DFT results

DFT (LDA) gives a sheet of Pt₂S₂Se₄Ti (uniaxial Δa/a0 = -1%, with a the shortest lattice vector) (remark: doubtful) an electron affinity χ of 5.20 eV.
DFT (r2SCAN) gives a sheet of OSn an electron affinity χ of 2.36 eV.
DFT-PBE gives a sheet of PbSSeSn (under an in-plane biaxial strain of +2.25%) (remark: doubtful) an electron affinity χ of 3.00 eV.
hybrid DFT (HSE06) predicts that a sheet of CuI has an electron affinity χ of 2.17 eV.
DFT (r2SCAN) predicts that a sheet of GeSb₂Te₄ (uniaxial strain εyy = +1%, y in-plane and ⊥ shortest lattice vector) (remark: doubtful) has an electron affinity χ of 4.23 eV.
DFT-PBEsol gives a sheet of SeTeW an electron affinity χ of 3.45 eV.
rSCAN predicts that a sheet of Bi₂Sb₄Te₉ (under an in-plane biaxial strain of +1%) has an electron affinity χ of 4.58 eV.
WC+SOC predicts that a sheet of SSeSn has an electron affinity χ of 5.42 eV.
DFT-PBEsol predicts that a sheet of InS (uniaxial strain εyy = -0.75%, y in-plane and ⊥ shortest lattice vector) has an electron affinity χ of 4.44 eV.
DFT-PBE gives a sheet of As₃Ga₃H₂ (constrained to the Ga₃P₃H₂ lattice) (remark: doubtful) an electron affinity χ of 1.99 eV.
DFT (r2SCAN) gives a sheet of HfS₅SeSn₂ (remark: doubtful) an electron affinity χ of 5.58 eV.
DFT-PBEsol gives a sheet of ordered Hf₀.₇₅Zr₀.₂₅SeTe (under an in-plane biaxial strain of +1.5%) an electron affinity χ of 4.85 eV.
DFT-PBE predicts that a sheet of HfS₃ has an electron affinity χ of 4.82 eV.
HSE06@PBE predicts that a sheet of Bi3SbTe6 (+1% biaxial strain in its plane) has an electron affinity χ of 4.27 eV.
DFT (r2SCAN) predicts that a sheet of ordered MoSe₀.₅Te₁.₅ (remark: doubtful) has an electron affinity χ of 3.58 eV.
PW91 gives a sheet of I₃P an electron affinity χ of 3.78 eV.
DFT (r2SCAN) gives a sheet of S₂W an electron affinity χ of 4.03 eV.
DFT-PBEsol gives a sheet of BaO₂Sn (constrained to the PbSnO₂ lattice) (remark: doubtful) an electron affinity χ of 3.41 eV.
DFT-PBE predicts that a sheet of InSbTe3 (remark: doubtful) has an electron affinity χ of 4.58 eV.
PBE0@PBE gives a sheet of SnPtS3Se (+6% uniaxial strain along a shortest lattice vector) (remark: doubtful) an electron affinity χ of 4.62 eV.
HSE06@PBE predicts that a sheet of WMoS4 (+3% uniaxial strain in its plane, at right angles to a shortest lattice vector) has an electron affinity χ of 3.80 eV.
optB88-vdW predicts that a sheet of Se₂Sn has an electron affinity χ of 5.54 eV.
PBE0@PBE gives a sheet of ordered Hf₀.₅Zr₀.₅S₂ (uniaxial strain εyy = +1%, y in-plane and ⊥ shortest lattice vector) an electron affinity χ of 4.48 eV.
DFT-PBEsol predicts that a sheet of MoSe2 has an electron affinity χ of 3.78 eV.
HSE06@PBE predicts that a sheet of MgP₂S₆Sn (under an in-plane biaxial strain of +1.6%) has an electron affinity χ of 3.59 eV.
SCAN gives a sheet of BiSb3Te6 an electron affinity χ of 4.32 eV.
DFT (LDA) gives a sheet of ordered AlTe₀.₂₅Se₀.₅S₀.₂₅ (remark: doubtful) an electron affinity χ of 4.21 eV.
DFT (LDA) gives a sheet of BiSbSTe2 (remark: doubtful) an electron affinity χ of 5.04 eV.
DFT-PBEsol predicts that a sheet of GaTe (uniaxial strain εyy = +1%, y in-plane and ⊥ shortest lattice vector) has an electron affinity χ of 3.59 eV.
DFT (r2SCAN) predicts that a sheet of GeSSb₂Te₃ (remark: doubtful) has an electron affinity χ of 4.05 eV.
hybrid DFT (HSE06) gives a sheet of SbScSeTe₂ (under an in-plane biaxial strain of +2%) (remark: doubtful) an electron affinity χ of 4.26 eV.
DFT-PBE gives a sheet of WSSe (remark: doubtful) an electron affinity χ of 4.06 eV.